Simulation summary

At the rev-vdW-DF2 level, P_Te (site 1 of 2) in ordered HfS₀.₄Se₁.₂Te₀.₄ [P3m1] (1 in 6) shows a DOS within ~0.4 eV of EF of 0.162 states/eV per atom.
According to DFT (PBEsol), Zn_Cu (next to 2 Cr and 10 Cu) in CrCu₇ [Fm3̄m] (1 in 28) has a DOS within ~0.4 eV of EF of 0.375 states/eV per atom, a DOS spin polarization near EF of -0.60 %, a total magnetization of the cell of 15.65 Bohr magnetons and a maximum local spin moment of 3.228 Bohr magnetons.
According to DFT (r2SCAN), Ge_Al in Zr₆RhAl₂ [P6̄2m] (1 in 6) has a DOS within ~0.4 eV of EF of 0.943 states/eV per atom.
According to OFR2, Ta₄Cr₃ [Cmmm] has a DOS within ~0.4 eV of EF of 0.839 states/eV per atom.